r2SCAN meta-GGA predicts that orthorhombic TaWCN(001) (Pmm2, #25) has a surface energy of 2.86 J/m². r2SCAN+rVV10 predicts that tetragonal In₄GeTe₅ (I4/m, #87) has a magnetic moment of 0.00 μB per atom. phonons at Γ and the response to a field (r2SCAN+rVV10) gives rhombohedral TlInSe₂ (thallium indium diselenide) (R3̄m, #166) (temperature: 600, bands: hse06, carriers: electrons, doping: 19) a static permittivity, as AMSET was given it of 34.9 and a polar phonon's effective energy of 18 meV. r2SCANh gives Na2Ge3P3 (C2/m) a volume of 24.1 Å³ per atom. r2SCAN meta-GGA gives orthorhombic K₂HfO₃ (Cmc2₁, #36) a shear modulus of 25 GPa and a Young's modulus of 64 GPa. r2SCAN meta-GGA predicts that rhombohedral GdAu₃O₆ (R3̄, #148) (remark: the magnetic order is undecided) has a magnetic moment of 0.70 μB per atom. r2SCAN meta-GGA predicts that tetragonal Pd₂Ga₃Ge (P4̄m2, #115) has a computed band gap of 0.00 eV. r2SCAN, with independent particles predicts that tetragonal HgAl₂SiSb₄ (I4̄2m, #121) (gap: own, wavelength: 365, period: 100, width: 30, height: 150) has a film's refractive index n at 365 nm of 3.63 and a film's extinction coefficient k at 365 nm of 2.46. r2SCAN meta-GGA predicts that RuBe3 (Pnma) has a formation energy of -0.34 eV per atom. r2SCAN meta-GGA predicts that hexagonal Na₂Ta₃S₆ (P6̄2m, #189) has a magnetic moment of 0.00 μB per atom. r2SCAN meta-GGA predicts that tetragonal Cu₂AlBTe₄ (I4̄, #82) has a density of 5.73 g/cm³, an energy above competing phases of 94 meV/atom and a cohesive energy of 3.47 eV/atom. r2SCAN with the gap of HSE06, with independent particles predicts that rhombohedral HfGeCl₆ (R3, #146) has a film's extinction coefficient k at 193 nm of 0.86 and a film's refractive index n at 193 nm of 1.99.